TiV2C (P4/nmm)
functional: r2SCAN
cell volume per atom: 12.2 Å^3/atom

tetragonal BiOF(001) with a cubic CdO(100) overlayer
functional: r2SCAN+rVV10 with HSE06 band edges
barrier height for holes going from CdO to BiOF: 1.50 eV
barrier height for electrons going from BiOF to CdO: -1.82 eV

YScO3 (R-3)
functional: a fit to the RPA's screening (on r2SCAN's bands)
screening wavenumber: 1.44 Å⁻¹

FeNi3Si8 (Pm-3m, cubic)
functional: r2SCAN
shear modulus G: 85 GPa
tensile modulus: 221 GPa

Na7CuTe2O10 (P-1, triclinic), partner: Ag(001)
functional: r2SCAN+rVV10
work of adhesion to Ag(001) (r2SCAN+rVV10): 0.82 J m⁻²
W_ad/W_coh with Ag(001) (r²SCAN+rVV10): 0.32
Ag(001) interface energy σ_int from r2SCAN+rVV10: 1.21 J m⁻²

trigonal BaSb2O6(10-12) with a monoclinic BiO2(100) overlayer
functional: r2SCAN+rVV10 with HSE06 band edges
barrier height for holes going from BiO2 to BaSb2O6: 0.560 eV
barrier height for electrons going from BaSb2O6 to BiO2: -2.00 eV

LaRuSi (P4/nmm, tetragonal)
functional: r2SCAN
compression modulus: 70 GPa

cubic V3Sn(111)/trigonal CaO2H2(0001) interface
functional: r2SCAN+rVV10
closest atomic contact across the interface: 1.79 angstrom
dipole-induced potential shift at the interface: 2.74 eV